gaseous WF6(thf)⁺ (doublet, in loosely held pieces, cation of: hexafluoro(tetrahydrofuran)tungsten) was studied in ωB97X-D3(BJ), where its Hirshfeld charge on the W atom equals 1.01 e, its least positive Hirshfeld charge on one F atom equals -0.20 e, its most positive Hirshfeld charge on one F atom equals -0.12 e, its Hirshfeld spin population on the W atom equals 0.00 and its Hirshfeld spin population on each F atom equals 0.00.